{"formula": "alpha-YSF", "sg": "P4/nmm", "xc": "AM05", "compression modulus [GPa]": 115}
{"formula": "AgGe₂As₃", "sg": "Imm2", "xc": "mBEEF", "density of states N(E) averaged over approximately E_F ± 0.2 eV [states/eV per atom]": 0.131}
{"formula": "ilmenite-type SnMgO₃", "sg": "R3̄", "xc": "SevenNet-0 (machine-learned potential)", "V/N [A^3/atom]": 11.7}
{"formula": "NbLi₃O₄", "sg": "P2/c", "xc": "DFT-PBEsol", "calculated minimum direct band gap [eV]": 3.999}
{"formula": "Mn₅V₄", "sg": "I4/mmm", "case": "under +1.5% shear between [001] and [100]", "xc": "DFT-PBEsol", "calculated band-gap energy [eV]": 0.00}
{"formula": "L-Mg₂NF", "xc": "DFT-HSE06", "remark": "doubtful: it includes the strain energy of another functional's geometry", "ΔH_f [eV atom⁻¹]": -1.91}
{"formula": "Sn₃Si", "sg": "Imm2", "case": "under 0.5 GPa pressure", "xc": "DFT (LDA)", "V/N [A^3/atom]": 29.9}
{"formula": "NbMo3C4", "sg": "Fmm2", "xc": "PET-OMat-S (machine-learned potential)", "remark": "without LO-TO splitting", "highest phonon wavenumber at q = 0 (without LO–TO splitting) [cm^-1]": 641}
{"formula": "GaCdGd", "sg": "P6₃/mmc", "case": "with the lattice vectors of GdZnGa", "xc": "DFT-PBEsol", "density of states N(E) averaged over approximately E_F ± 0.2 eV [states/eV per atom]": 0.484, "spin polarization near E_F [%]": -10.07, "largest on-site spin moment [Bohr magnetons]": 6.874}
{"formula": "Al₂Li₂SeS₃", "sg": "Amm2", "case": "P1 ordered phase, 50% dissimilar pairs", "xc": "SG4", "remark": "doubtful: it includes the strain energy of another functional's geometry", "ΔE relative to the C2 configuration [meV atom⁻¹]": 122.9}
{"formula": "WGe₂", "sg": "P6₂22", "xc": "MS1", "density of states N(E) averaged over approximately E_F ± 0.2 eV [states/eV per atom]": 0.243}
{"formula": "ZrScGa4", "sg": "P6/mmm", "xc": "DFT-PBEsol", "remark": "without LO-TO splitting", "highest phonon wavenumber at q = 0 (without LO–TO splitting) [cm^-1]": 259}
{"formula": "Ni₄Pd₄Fe", "sg": "I4/mmm", "case": "-3% biaxial strain parallel to (110)", "xc": "DFT-r2SCAN", "total magnetic moment per atom [μ_B/atom]": 0.83}
{"formula": "GePS", "sg": "C2/m", "xc": "vdW-DF-cx", "remark": "doubtful: it includes the strain energy of another functional's geometry", "ΔH_f [eV atom⁻¹]": 0.00}
{"formula": "SnLaO₂Br", "sg": "I4mm", "xc": "revTPSS", "m_h* (harmonic average over directions) [mₑ]": 1.215}
{"formula": "TaPt2Al5", "sg": "I4/mmm", "case": "on the lattice of TaNi2Al5", "xc": "HISS", "density of states N(E) averaged over approximately E_F ± 0.2 eV [states/eV per atom]": 0.292}
{"formula": "AlFeTi", "sg": "I4mm", "xc": "DFT-PBEsol", "total magnetic moment per atom [μ_B/atom]": 0.28}
{"formula": "SnIn₅Sb₂AsTe", "sg": "P1", "case": "ε_biax = +3% in the (001) plane, all other strains zero", "xc": "DFT-HSE06", "calculated band-gap energy [eV]": 0.00}
{"formula": "C₆H₆S₆", "sg": "P2₁/c", "case": "under 3 GPa pressure", "xc": "TASK", "calculated band-gap energy [eV]": 2.88}
{"formula": "WMoV₄Ti₂C₄", "sg": "Cm", "xc": "DFT-r2SCAN", "ΔH_f [eV atom⁻¹]": -0.55}
{"formula": "Ta4W3Ru", "sg": "Pmmm", "xc": "DFT-PBEsol", "calculated band-gap energy [eV]": 0.00}
{"formula": "LaGaSbBi", "sg": "C222₁", "xc": "DFT-PBEsol", "V/N [A^3/atom]": 27.9}
{"formula": "Mg₂SeTe", "sg": "Cm", "case": "Cm atomic arrangement", "xc": "MACE-MPA-0 (machine-learned potential)", "aggregate shear-wave velocity V_S [km/s]": 2.047, "Debye temperature Θ_D from the average sound velocity [K]": 218.7}
{"formula": "CrGaF6", "sg": "R-3", "xc": "RS-DDH", "largest on-site spin moment [Bohr magnetons]": 2.859}
{"formula": "PSnF7", "sg": "P-1", "xc": "rVV10", "compression modulus [GPa]": 28}
{"formula": "AlSiSb", "sg": "P3m1", "case": "+1.5% biaxial strain parallel to (112̄0)", "xc": "DFT-HSE06", "calculated minimum direct band gap [eV]": 0.467}
{"formula": "TaFePb₂O₆", "sg": "P4/mmm", "xc": "DFT-PBEsol", "remark": "not the ground state", "V/N [A^3/atom]": 12.5}
{"formula": "Pb₂Ge₄SeTe₅", "sg": "C2/m", "xc": "SevenNet-0 (machine-learned potential)", "V/N [A^3/atom]": 29.4}
{"formula": "RbKC2O2", "sg": "Cmcm", "case": "-1.5% uniaxial strain along [010]", "xc": "DFT (LDA)", "electron band mass [mₑ]": 0.63}
{"formula": "GaZn₃Y₄", "sg": "R3̄m", "case": "+2.4% uniaxial deformation along [11̄00]", "xc": "DFT-PBEsol", "density of states N(E) averaged over approximately E_F ± 0.2 eV [states/eV per atom]": 0.947, "ΔE vs. the undeformed cell [meV atom⁻¹]": 3.777, "uniaxial stress (tension positive) [GPa]": 2.291}
{"formula": "Zn₂Si₂AsP₂Sb", "sg": "P1", "xc": "PET-MAD-S 1.6 (machine-learned potential)", "ΔH_f [eV atom⁻¹]": -0.24}
{"formula": "MnCa₂O₃", "sg": "Immm", "case": "+3.6% uniaxial deformation along [010]", "xc": "DFT (LDA)", "largest on-site spin moment [Bohr magnetons]": 4.286}